When NiIrBa₂O₆ (space group Fm-3m) ((001)-plane biaxial strain: +2%) is calculated with HSE06 (remark: doubtful: two programs disagree under PBEsol), the density is 7.787 g/cm³, the mean distance to the nearest neighbour is 2.122 Å, the shortest distance from O to its first shell of neighbours is 1.913 Å, the longest distance from O to its first shell of neighbours is 2.159 Å and the strain normal to the (001) plane is -1.750 %. We ran HSE06 on Pb3MgSeTe3 (space group Amm2) and found that its volume is 32.1 Å³/atom. When Pd₂Au (space group I4/mmm) is calculated with r2SCAN, the mean distance to the nearest neighbour is 2.783 Å, the lattice constant a is 2.808 Å, the lattice constant c is 12.05 Å and the mean distance from the Au site to its 12 nearest neighbours is 2.837 Å. We ran MACE-MPA-0 (machine-learned potential) on ZnPd₂Nb (space group I4/mmm) and found that its formation energy is -0.35 eV/atom. We ran HSE06 on AuCuCs₂O₄ (space group Amm2) and found that its calculated smallest direct gap is 2.972 eV. We ran PET-OMAD-S (machine-learned potential) on Pb₂Li₂Se₃ (space group C2/m) and found that its volume is 24.5 Å³/atom. When CsBeAs (space group P63/mmc) is calculated with WC, the bulk modulus is 39 GPa. When TlCaSbCl₆ (space group P312) is calculated with r2SCAN, the electron effective mass is 1.23 m_e. When Tl2Au2Se3S (space group Amm2) (+2.4% uniaxial strain along [010]) is calculated with r2SCAN, the lattice constant a is 3.615 Å, the lattice constant b is 11.17 Å, the lattice constant c is 10.88 Å, the density is 8.103 g/cm³, the mean distance to the nearest neighbour is 2.692 Å and the shortest distance from S to its first shell of neighbours is 2.392 Å. When NiSrSeO₆ (space group P312) is calculated with HSE06, the elastic constant C33 is 162.4 GPa, the elastic constant C44 is 47.59 GPa, the Poisson's ratio (Hill average) is 0.280, the longitudinal speed of sound in a polycrystal is 6.534 km/s, the transverse speed of sound in a polycrystal is 3.610 km/s and the elastic Debye temperature is 521.0 K. We ran PBEsol on MgCa₂BaO (space group P4/mmm) (remark: without LO-TO splitting) and found that its highest zone-center phonon is 234 cm-1. We ran HSE06 on Ti₂HfC₃ (space group P3m1) and found that its electron effective mass is 0.45 m_e.